r2SCAN+U run on Sr3LaMn2W2O12 (P21, No. 4) finished: avg. Bader vol. (Sr) = 16.0 Å^3, avg. Bader vol. (La) = 17.9 Å^3, avg. Bader vol. (Mn) = 9.5 Å^3, avg. Bader vol. (W) = 9.0 Å^3, avg. Bader vol. (O) = 13.2 Å^3
r2SCAN run on glaserite-type Rb3NaRu2O8 finished: avg. Bader vol. (Rb) = 25.0 Å^3, avg. Bader vol. (Na) = 8.5 Å^3, avg. Bader vol. (Ru) = 12.6 Å^3, avg. Bader vol. (O) = 17.8 Å^3
r2SCAN+U run on CaTiF5 (C2/c, No. 15) finished: avg. Bader vol. (Ca) = 11.8 Å^3, avg. Bader vol. (Ti) = 8.3 Å^3, avg. Bader vol. (F) = 16.6 Å^3
r2SCAN run on Ca2Rh4GeSb3 (P-4m2, No. 115) finished: avg. Bader vol. (Ca) = 14.1 Å^3, avg. Bader vol. (Rh) = 21.8 Å^3, avg. Bader vol. (Ge) = 18.1 Å^3, avg. Bader vol. (Sb) = 23.3 Å^3
r2SCAN+rVV10 run on PtOCl3 (P2/c, No. 13) finished: avg. Bader vol. (Pt) = 14.5 Å^3, avg. Bader vol. (O) = 13.2 Å^3, avg. Bader vol. (Cl) = 27.1 Å^3
r2SCAN+rVV10 run on AsP (C2/m) finished: avg. Bader vol. (As) = 22.0 Å^3, avg. Bader vol. (P) = 21.1 Å^3
r2SCAN run on Gd3SbO7 (Cmcm) finished: avg. Bader vol. (Gd) = 14.5 Å^3, avg. Bader vol. (Sb) = 9.0 Å^3, avg. Bader vol. (O) = 14.0 Å^3
r2SCAN run on YScPtGa (Amm2, No. 38) finished: avg. Bader vol. (Y) = 15.9 Å^3, avg. Bader vol. (Sc) = 12.1 Å^3, avg. Bader vol. (Pt) = 30.7 Å^3, avg. Bader vol. (Ga) = 24.9 Å^3
r2SCAN+U run on Pb2YNpO6 (P21/c) finished: avg. Bader vol. (Pb) = 22.0 Å^3, avg. Bader vol. (Y) = 12.5 Å^3, avg. Bader vol. (Np) = 15.0 Å^3, avg. Bader vol. (O) = 14.5 Å^3
r2SCAN+rVV10 run on C12H18MoS6 (P-1) finished: avg. Bader vol. (Mo) = 13.6 Å^3, avg. Bader vol. (C) = 10.3 Å^3, avg. Bader vol. (H) = 6.8 Å^3, avg. Bader vol. (S) = 25.9 Å^3
r2SCAN+U run on CuCrF5 (C2/c, No. 15) finished: avg. Bader vol. (Cu) = 9.0 Å^3, avg. Bader vol. (Cr) = 7.5 Å^3, avg. Bader vol. (F) = 13.6 Å^3
r2SCAN+rVV10 run on La6Ge2PTe3 (C2/m, No. 12) finished: avg. Bader vol. (La) = 24.0 Å^3, avg. Bader vol. (Ge) = 37.3 Å^3, avg. Bader vol. (P) = 34.5 Å^3, avg. Bader vol. (Te) = 42.9 Å^3
r2SCAN run on SrCu2Zn10 (Fmmm, No. 69) finished: avg. Bader vol. (Sr) = 17.5 Å^3, avg. Bader vol. (Cu) = 14.0 Å^3, avg. Bader vol. (Zn) = 15.4 Å^3
r2SCAN+rVV10 run on Nb2MoSe4S2 (R3m) finished: avg. Bader vol. (Nb) = 13.4 Å^3, avg. Bader vol. (Mo) = 13.5 Å^3, avg. Bader vol. (Se) = 25.5 Å^3, avg. Bader vol. (S) = 22.6 Å^3
r2SCAN run on Li7H5O (Cmcm, No. 63) finished: avg. Bader vol. (Li) = 3.3 Å^3, avg. Bader vol. (O) = 18.6 Å^3, avg. Bader vol. (H) = 12.9 Å^3
r2SCAN run on Hf4AlSn (I422, No. 97) finished: avg. Bader vol. (Hf) = 19.7 Å^3, avg. Bader vol. (Al) = 19.6 Å^3, avg. Bader vol. (Sn) = 28.5 Å^3
r2SCAN run on Sn2TaNbS4 (P-6m2, No. 187) finished: avg. Bader vol. (Sn) = 27.4 Å^3, avg. Bader vol. (Ta) = 13.1 Å^3, avg. Bader vol. (Nb) = 13.1 Å^3, avg. Bader vol. (S) = 21.9 Å^3
r2SCAN run on InNbSeS (P3m1) finished: avg. Bader vol. (In) = 28.3 Å^3, avg. Bader vol. (Nb) = 13.5 Å^3, avg. Bader vol. (Se) = 25.1 Å^3, avg. Bader vol. (S) = 22.5 Å^3
r2SCAN run on BaTi5O11 (P21/c, No. 14) finished: avg. Bader vol. (Ba) = 23.0 Å^3, avg. Bader vol. (Ti) = 6.9 Å^3, avg. Bader vol. (O) = 13.1 Å^3
r2SCAN run on Ba2Co2Ge2C (P-1, No. 2) finished: avg. Bader vol. (Ba) = 27.5 Å^3, avg. Bader vol. (Co) = 15.6 Å^3, avg. Bader vol. (Ge) = 25.6 Å^3, avg. Bader vol. (C) = 14.2 Å^3
r2SCAN run on MgInRhO4 (P4122) finished: avg. Bader vol. (Mg) = 5.5 Å^3, avg. Bader vol. (In) = 11.3 Å^3, avg. Bader vol. (Rh) = 11.8 Å^3, avg. Bader vol. (O) = 13.7 Å^3
r2SCAN run on ScNiIrZn (Pmmm, No. 47) finished: avg. Bader vol. (Sc) = 9.3 Å^3, avg. Bader vol. (Ni) = 14.1 Å^3, avg. Bader vol. (Ir) = 20.9 Å^3, avg. Bader vol. (Zn) = 12.4 Å^3
r2SCAN run on Sr4Ga2O7 (P21/c, No. 14) finished: avg. Bader vol. (Sr) = 17.1 Å^3, avg. Bader vol. (Ga) = 9.0 Å^3, avg. Bader vol. (O) = 16.2 Å^3
r2SCAN+rVV10 run on Rb2CaPaS4 (P2/m, No. 10) finished: avg. Bader vol. (Rb) = 27.8 Å^3, avg. Bader vol. (Ca) = 13.6 Å^3, avg. Bader vol. (Pa) = 20.6 Å^3, avg. Bader vol. (S) = 33.8 Å^3
r2SCAN run on BaZn2 (C2/m, No. 12) finished: avg. Bader vol. (Ba) = 32.3 Å^3, avg. Bader vol. (Zn) = 26.3 Å^3
r2SCAN run on ScTiNiIr (F-43m, No. 216) finished: avg. Bader vol. (Sc) = 9.5 Å^3, avg. Bader vol. (Ti) = 10.0 Å^3, avg. Bader vol. (Ni) = 15.9 Å^3, avg. Bader vol. (Ir) = 25.4 Å^3
r2SCAN run on Ca2Pd3PtAs4 (P-4m2, No. 115) finished: avg. Bader vol. (Ca) = 14.1 Å^3, avg. Bader vol. (Pd) = 19.9 Å^3, avg. Bader vol. (Pt) = 22.8 Å^3, avg. Bader vol. (As) = 20.2 Å^3
r2SCAN run on Ti3IrN (Pm-3m) finished: avg. Bader vol. (Ti) = 9.4 Å^3, avg. Bader vol. (Ir) = 28.5 Å^3, avg. Bader vol. (N) = 10.6 Å^3
r2SCAN+rVV10 run on Rb3TlCl6 (P21/c) finished: avg. Bader vol. (Rb) = 27.9 Å^3, avg. Bader vol. (Tl) = 17.5 Å^3, avg. Bader vol. (Cl) = 33.4 Å^3
r2SCAN run on TiRhPdZn (I-4m2) finished: avg. Bader vol. (Ti) = 9.4 Å^3, avg. Bader vol. (Rh) = 18.1 Å^3, avg. Bader vol. (Pd) = 17.5 Å^3, avg. Bader vol. (Zn) = 11.8 Å^3
r2SCAN+U+rVV10 run on FeBr2F2 (Cmmm) finished: avg. Bader vol. (Fe) = 8.3 Å^3, avg. Bader vol. (Br) = 31.5 Å^3, avg. Bader vol. (F) = 14.2 Å^3
r2SCAN run on NbSiAs (P4/nmm, No. 129) finished: avg. Bader vol. (Nb) = 13.6 Å^3, avg. Bader vol. (Si) = 15.3 Å^3, avg. Bader vol. (As) = 19.7 Å^3